Computed values

Task: estimate the optB88-vdW//rev-vdW-DF2 result for the reaction Co(Me-amd)2* → Co(Me-amd)* + Me-amd* on Co/Si-terminated CoSi2(110) (Me-amd: N,N'-dimethylacetamidinate) (remark: the same calculation in rev-vdW-DF2 missed its lab check; DFT didn't follow the whole path).
Answer: activation barrier from the adsorbed reactant 0.57 eV and energy of the transition state relative to the gas-phase reactant -2.93 eV

Task: estimate the optB88-vdW//rev-vdW-DF2 result for the reaction Ni(CH2CHCH2)(Cp)* → Ni(CH2CHCH2)* + (Cp)* on Al/Ni-terminated NiAl(110) precovered with 2.1 CH3CH(CH2)CH3 per nm² (slab cell with a surface area of 0.94 nm²) (remark: the same calculation in rev-vdW-DF2 missed its lab check on clean surfaces' barriers; DFT didn't follow the whole path).
Answer: activation barrier from the adsorbed reactant 0.82 eV and energy of the transition state relative to the gas-phase reactant -0.06 eV

Q: What does RPBE//rev-vdW-DF2 give for the surface reaction HCOOH(ads) → COOH(ads) + H(ads) on Cp-covered Rh(111) (1.9 Cp nm⁻²) (slab cell with a surface area of 1.57 nm²) (remark: an adsorbed state may be short-lived)?
A: The activation barrier from the adsorbed reactant is 0.57 eV.

Q: What does rev-vdW-DF2 give for Al(C<sub>2</sub>H<sub>5</sub>)<sub>3</sub>Cl* → Al(C<sub>2</sub>H<sub>5</sub>)<sub>2</sub>Cl* + C<sub>2</sub>H<sub>5</sub>* on Al-terminated Ni<sub>2</sub>Al<sub>3</sub>(10-11) (remark: this method missed its lab check)?
A: The activation barrier from the adsorbed reactant is 0.37 eV.

Q: What does RPBE//rev-vdW-DF2 give for the reaction Cu(Me-amd)* → Cu* + Me-amd* on Al-terminated θ-CuAl2(001) precovered with 6.8 CH3 per nm² (1.46 nm² cell, Me-amd: N,N'-dimethylacetamidinate) (remark: the surface itself rearranges; the layer rearranges into a higher form than its reference, and a lower one may exist; the saddle has no imaginary mode on a rigid slab)?
A: The activation barrier from the adsorbed reactant is 0.57 eV.

Q: What does RPBE//rev-vdW-DF2 give for cleavage of ZrBr<sub>3</sub>* into ZrBr<sub>2</sub>* + Br* on a D0₂₃ ZrAl<sub>3</sub>(110) slab terminated by Al?
A: The activation barrier from the adsorbed reactant is 0.19 eV.

Task: estimate the RPBE//rev-vdW-DF2 result for the reaction CH3OH* → CH3* + OH* on Ru(0001) precovered with 1.3 hfac per nm² (1.59 nm² cell, hfac: hexafluoroacetylacetonate) (remark: the barrier may be too high, as the path starts above the reactants' lowest state).
Answer: activation barrier from the adsorbed reactant 2.04 eV, reverse activation barrier from the separately adsorbed products 2.54 eV and energy of the transition state relative to the gas-phase reactant 1.71 eV

Q: What does rev-vdW-DF2 give for the elementary step HI_ad → H_ad + I_ad on the Mo(110) surface in the presence of 12.5 coadsorbed CO per nm² (slab cell with a surface area of 1.12 nm²) (remark: this method missed its lab check on clean surfaces' barriers; the saddle is mainly another motion than the bond's breaking)?
A: The activation barrier from the adsorbed reactant is 0.68 eV, the reverse activation barrier from the separately adsorbed products is 1.98 eV and the energy of the transition state relative to the gas-phase reactant is 0.54 eV.